Calculated properties

With PET-MAD-S 1.6 (machine-learned potential), we obtain for In5P3As2 in R3m, rhombohedral a compression modulus of 61 GPa.